Computed values

| Crystal | Case | Method | F-Si-N angle (at the central atom) [degrees] |
|---|---|---|---|
| gaseous SiMe2F(NHSiMe3)⁺ | doublet, cation of: fluorodimethyl(trimethylsilylamino)silane | ωB97X-D3(BJ) | 102 |